Q: What does optB88-vdW//rev-vdW-DF2 give for the reaction cyclo[CH2CH2CH2CHCH2CH2CHCH]* → cod* + H* on Pt(111) (cod: 1,5-cyclooctadiene) (remark: not checked against measurements)?
A: The reaction energy with each species adsorbed separately is 0.10 eV.

Task: estimate the rev-vdW-DF2 result for the reaction HfHNCl* → HfHCl* + N* on Hf/N-terminated HfN(100) (remark: this method puts whole depositions too far uphill).
Answer: reaction energy with each species adsorbed separately 2.58 eV

Task: estimate the rev-vdW-DF2 result for the splitting of surface-bound SiH₂I₂ into adsorbed SiH₂I and one iodine adatom on the silicon-terminated (112) face of tetragonal MoSi₂ precovered with 14.5 fluorine atoms per square nanometer (1.24 nm² surface supercell) (remark: not checked against measurements; the surface itself rearranges; an adsorbed state may be short-lived; the layer rearranges into a higher form than its reference, and a lower one may exist; the layer has a lower arrangement that the search missed; may include a further rebuilding of the surface).
Answer: reaction energy with each species adsorbed separately 0.25 eV

Task: estimate the RPBE//rev-vdW-DF2 result for the loss of one H atom from adsorbed CH₃CH₂OH to the Ir(111) surface, leaving CH₃CH₂O* and H*, at a CH₂CHCH₂ precoverage of 2.9 per nm² (1.03 nm² surface supercell) (remark: not checked against measurements; the layer rearranges into a higher form than its reference, and a lower one may exist).
Answer: reaction energy with each species adsorbed separately 0.67 eV

Q: What does rev-vdW-DF2 on r²SCAN+rVV10 geometries give for the reaction As-Se + H2 → As-H + H-Se of one molecule with one As-Se bond in As₂Se₃ with an amorphous structure (averaged over 3 representative bonds) (remark: the same calculation in r2SCAN+rVV10 missed its lab check on reaction energies; a learned potential made the glass; many such bonds gave no path; at some sites the attacked bond doesn't fully break)?
A: The Δ_rE relative to the infinitely separated molecule and glass, negative if exoergic is 0.61 eV.

Task: estimate the optB88-vdW//rev-vdW-DF2 result for the reaction Mo(PhEt)2* + O* → Mo(cyclo[C(CHCH3)CHCHCHCHCH])(PhEt)* + OH* on Mo(111) (PhEt: ethylbenzene) (remark: this method puts whole depositions too far uphill; an adsorbate's ring lies on the surface, and has nearly left its metal).
Answer: reaction energy with each species adsorbed separately -2.51 eV

Q: What does RPBE//r²SCAN+rVV10 give for the reaction O-Sn(NMe2)3* + OH → O-Sn(NMe2)2(OH)* + NMe2 (ligand's substitution by a radical; following O-H* + Sn(NMe2)4 → O-Sn(NMe2)3* + HNMe2; the grafted Sn is bonded to one O and one OH of the surface) on hydroxylated rutile SnO₂ (110) surface with terminal and bridging OH densities of 4.7 and 4.7 nm⁻² respectively (surface cell area 1.29 nm²) (remark: not checked against measurements; sensitive to the slab's thickness; the starting surface has a lower form)?
A: The net reaction energy including product desorption, from separated reactants to separated products is -2.01 eV.

Q: What does rev-vdW-DF2//r²SCAN+rVV10 give for the reaction Si2H5* + H* → SiH2* + SiH4(g) (elimination from an adsorbed fragment; the group's SiH3 leaves with the other site's H, and its Si atom bonds to that site) at neighbouring atoms of two dimers in one row (Ge-Si2H5 and Ge-H) on 2×1-reconstructed Ge(001), otherwise H-terminated (surface cell area 2.56 nm²) (remark: not checked against measurements)?
A: The reaction energy including product desorption is 0.88 eV, the reaction energy ΔE before by-product desorption, products adsorbed is 0.70 eV and the product desorption energy is 0.17 eV.

Q: What does r²SCAN on r²SCAN+rVV10 geometries give for the reaction Ge-O + HCl → Ge-Cl + H-O of one molecule with one Ge-O bond in GeO₂ with an amorphous structure (one scissile bond of 1.75 Å selected for a low-lying transition state, with 4 O around the target Ge and 2 Ge around the leaving O, whose other bond is at 119° to it) (remark: the same calculation in r2SCAN+rVV10 missed its lab check on reaction energies; a learned potential made the glass)?
A: The Δ_rE relative to the infinitely separated molecule and glass, negative if exoergic is -0.18 eV.

Task: estimate the rev-vdW-DF2 result for SiClI₃* → SiI₃* + Cl* on the Si-terminated Mo₅Si₃(110) surface (remark: not checked against measurements).
Answer: reaction energy with each species adsorbed separately -0.33 eV

Task: estimate the r²SCAN+rVV10//rev-vdW-DF2 result for HCHO* → CH₂* + O* on Al/Cu-terminated η2-CuAl(001) (axes b < c < a) (remark: not checked against measurements).
Answer: reaction energy with each species adsorbed separately -0.66 eV

Task: estimate the optB88-vdW//rev-vdW-DF2 result for the reaction CHCCCH* → CHCCC* + H* on Al/Ru-terminated RuAl(110) (remark: not checked against measurements).
Answer: reaction energy with each species adsorbed separately 0.19 eV

Task: estimate the r²SCAN+rVV10 result for the reaction O-H* + O-TiCl3* → (O)2TiCl2* + HCl (later ligand exchange; following O-H* + TiCl4 → O-TiCl3* + HCl; the grafted Ti is bonded to one O and two OH of the surface) on hydroxylated α-Al₂O₃(0001) surface (15.3 bridging OH nm⁻²) (surface cell area 1.37 nm²) (remark: not checked against measurements).
Answer: reaction energy to separated products at the most favourable site found 1.14 eV

Task: estimate the RPBE//rev-vdW-DF2 result for the reaction SiH4* + I* → SiH3* + HI* on Si-terminated TaSi2(10-12) precovered with 6.5 I per nm² (1.53 nm² cell) (remark: not checked against measurements; the surface itself rearranges; an adsorbed state may be short-lived; the layer rearranges into a higher form than its reference, and a lower one may exist; the search may have missed a lower arrangement of the layer).
Answer: reaction energy with each species adsorbed separately 0.52 eV

Q: What does optB88-vdW//rev-vdW-DF2 give for the dissociation of adsorbed CH₃OH into CH₂OH* and H* on Rh(211) bearing 1.7 hexafluoroacetylacetonate per nm² (1.78 nm² cell, hfac: hexafluoroacetylacetonate) (remark: not checked against measurements; the layer has a lower arrangement that the search missed; the search may have missed a lower arrangement of the layer)?
A: The reaction energy with each species adsorbed separately is 0.01 eV.

Q: What does HSE06-D3(BJ)//r²SCAN+rVV10 with a ωB97M-V cluster correction give for the etch step (*Si)SiF3 + F(g) → *Si• + SiF4(g) (F• breaking the last Si-Si back bond; once the site has reacted with 2 F2) on Si₀.₅Ge₀.₅(100)-(2×1), with one F on each dimer atom (starting site geometry: one Si bound to F (1.56 Å), F (1.58 Å), F (1.59 Å) and Si (2.34 Å), cell area: 1.22 nm²) (remark: not checked against measurements; its electronic state is in doubt; one random arrangement of the alloy)?
A: The ΔE from separated reactants to adsorbed products, prior to desorption is -4.65 eV.

Task: estimate the optB88-vdW//rev-vdW-DF2 result for the reaction Al(N(CH3)2)(acac)* → Al(acac)* + N(CH3)2* on Al-terminated NiAl(100) (acac: acetylacetonate) (remark: this method puts whole depositions too far uphill).
Answer: reaction energy with each species adsorbed separately 0.36 eV

Q: What does rev-vdW-DF2 give for the splitting of surface-bound NH₂ into adsorbed NH and one hydrogen adatom on the silicon-terminated (112) face of tetragonal WSi₂ precovered with 7.2 nitrogen atoms per square nanometer (1.24 nm² surface supercell) (remark: not checked against measurements; the surface itself rearranges)?
A: The reaction energy with each species adsorbed separately is -0.03 eV.

Q: What does RPBE//rev-vdW-DF2 give for H loss from adsorbed SiH₂I₂ to give SiHI₂* and H* on the Co/Si termination of CoSi(100) after preadsorption of 4.3 PF₃/nm² (1.17 nm² surface supercell) (remark: not checked against measurements)?
A: The reaction energy with each species adsorbed separately is 0.79 eV.

Task: estimate the optB88-vdW//rev-vdW-DF2 result for *Al(CH₃)₂Cl₂ + *TiCl₃ → *Ti(CH₃)Cl₃ + *Al(CH₃)Cl₂ on Al-terminated Al₃Ti(110) (remark: this method puts whole depositions too far uphill).
Answer: reaction energy with each species adsorbed separately -0.57 eV

Task: estimate the r²SCAN+rVV10//rev-vdW-DF2 result for the reaction Si2H6* → 2 SiH3* on Ni/Si-terminated NiSi(111) precovered with 1.9 Me-amd per nm² (1.54 nm² cell, Me-amd: N,N'-dimethylacetamidinate) (remark: not checked against measurements; an adsorbed state may be short-lived; the layer rearranges into a higher form than its reference, and a lower one may exist; the search may have missed a lower arrangement of the layer).
Answer: reaction energy with each species adsorbed separately -0.86 eV

Q: What does optB88-vdW//rev-vdW-DF2 give for the decomposition of adsorbed Al(CH₃CH(CH₂)CH₃)F₂ to adsorbed AlF₂ and CH₃CH(CH₂)CH₃ on aluminum-terminated Ni₂Al₃(101̄1) (remark: this method puts whole depositions too far uphill)?
A: The reaction energy with each species adsorbed separately is 0.34 eV.

Q: What does r²SCAN on r²SCAN+rVV10 geometries give for the reaction B-N + HCl → B-Cl + H-N of one molecule with one B-N bond in non-crystalline sp² BN (single site chosen for a low-energy product: bond length 1.51 Å, B under attack bound to 3 N, departing N bound to 3 B with angles of 105° and 135° to that bond) (remark: the same calculation in r2SCAN+rVV10 missed its lab check on reaction energies; the glass is a bond-switching model; the molecule splits at another bond first)?
A: The Δ_rE relative to the infinitely separated molecule and glass, negative if exoergic is -2.20 eV.

Q: What does ωB97M-V//r²SCAN+rVV10 give for the ligand transfer F* + BCl3 → Cl* + BFCl2, which hands Cl to a top La atom (originally bonded to 9 F; already with 1 Cl in place of as many F) on (0001) LaF₃ surface (surface unit cell of 1.33 nm²) (remark: not checked against measurements; other bonds change too)?
A: The reaction energy ΔE = E(separated products) − E(separated reactants) is -0.78 eV, the ΔE from separated reactants to adsorbed products, prior to desorption is -1.20 eV and the E_des of the gaseous product is 0.42 eV.

Q: What does optB88-vdW//rev-vdW-DF2 give for the surface step Al(CH₃CH(CH₂)CH₃)2* + CuI* → Al(CH₃CH(CH₂)CH₃)2I* + Cu* at θ-CuAl₂ (101), Al/Cu termination (remark: this method puts whole depositions too far uphill)?
A: The reaction energy with each species adsorbed separately is 0.19 eV.

Q: What does HSE06-D3(BJ)//r²SCAN+rVV10 give for the reaction SiH2Cl* + H* → SiH2* + HCl(g) (elimination from an adsorbed fragment; the group's Cl leaves with the other site's H, and its Si atom bonds to that site) at an atom of a step's edge and a top atom bonded to it (Si-SiH2Cl and C-H) on otherwise H-covered 4H-SiC(000-1) with bilayer steps (2.62 nm² cell) (remark: not checked against measurements)?
A: The reaction energy including product desorption is 3.08 eV, the reaction energy ΔE before by-product desorption, products adsorbed is 2.73 eV and the product desorption energy is 0.35 eV.

Q: What does r²SCAN+rVV10//rev-vdW-DF2 give for the reaction HCl* + O* → OH* + Cl* on Si-terminated ZrSi2(021) (axes c < a < b) (remark: not checked against measurements)?
A: The reaction energy with each species adsorbed separately is -1.65 eV.

Task: estimate the rev-vdW-DF2 result for the reaction Si2H6* → 2 SiH3* on Si-terminated PtSi(011) (axes b < a < c) precovered with 3.8 CH3 per nm² (1.58 nm² cell) (remark: not checked against measurements).
Answer: reaction energy with each species adsorbed separately -1.41 eV

Q: What does rev-vdW-DF2 give for the reaction Si₃H₈* → SiH₃SiHSiH₃* + H* on Si-terminated CoSi₂(111) precovered with 1.3 iPr-amd per nm² (1.49 nm² cell, iPr-amd: N,N'-diisopropylacetamidinate) (remark: not checked against measurements; an adsorbed state may be short-lived)?
A: The reaction energy with each species adsorbed separately is -0.88 eV.

Task: estimate the RPBE//rev-vdW-DF2 result for the reaction Al(MeCp)* → Al* + (MeCp)* on Al-terminated D023-ZrAl3(110) (remark: this method puts whole depositions too far uphill).
Answer: reaction energy with each species adsorbed separately 0.08 eV

Q: What does HSE06-D3(BJ)//r²SCAN+rVV10 with a ωB97M-V cluster correction give for the etch step (*Si)2(*SiH)SiH + Br(g) → (*Si)2(*SiH)Si• + HBr(g) (Br• taking H) on Si(100)-2×1 with the dangling bond of every dimer atom saturated by one H (1.18 nm² supercell) (remark: not checked against measurements; the product is barely a minimum; without the halogen atom's spin-orbit coupling)?
A: The reaction energy before product desorption (relative to isolated reactants) is -0.44 eV.

Task: estimate the HSE06-D3(BJ)//r²SCAN+rVV10 result for the etch step *TiF + *O + HF(g) + H2O(g) → *TiF-F + *O-H + H2O(g), where F is shared with Ti (HF splitting its H-F bond over TiF and O, with H2O as the proton's relay) on anatase TiO₂(101) fluorinated to 5.2 terminal plus 5.2 bridging F per nm² (at a site with one Ti that starts bonded to O at 1.86, O at 1.93, O at 1.93, O at 1.96, O at 2.00 and F at 1.98 Å, 1.16 nm² cell) (remark: not checked against measurements; an adsorbed atom ends beneath the surface).
Answer: energy of the separated products relative to the separated reactants for the best site found 0.61 eV